Q: What does r2SCAN meta-GGA give for a Ga atom (neighbours O at 1.85, 1.86 and 1.91 Å; H at 1.54 Å; nearest metal Zn at 3.04 Å; 1.54 Å from the defect) at interstitial H (charge -1; as H on metal; nearest metals Ga at 1.5 Å, Zn at 2.2 Å, Ga at 2.7 Å, Ga at 3.2 Å and Zn at 3.7 Å) in amorphous Ga-Zn oxide (Ga:Zn = 2:1) (remark: such values missed their lab check; a learned potential made the glass; usually not the lowest form at this charge; the sign means little, as η is near 1)?
A: The nuclear quadrupole coupling constant C_Q of ⁷¹Ga is 26.7 MHz and the asymmetry parameter η of the electric field gradient tensor is 0.97.